Computed values

Compound	System	Theory	Remark	C_Q (e²qQ/h) of ¹⁷O [MHz]	η<sub>Q</sub>
amorphous In-Ga-Zn-O (In:Ga:Zn = 2:1:1)	O atom (bonded to 2 In and 1 Zn; 3.59 Å from the defect) at an O vacancy holding one H (charge -1; as H on metal; the missing O was bonded to 1 In, 1 Ga and 1 Zn; nearest metals Ga at 1.5 Å, In at 1.8 Å, Zn at 2.1 Å, In at 3.6 Å and In at 3.6 Å)	r2SCAN	such values missed their lab check; a learned potential made the glass; it may ionize in a larger cell; metals trap two of the electrons, and in HSE06 such forms are almost never as stable as charge +1	4.96	0.38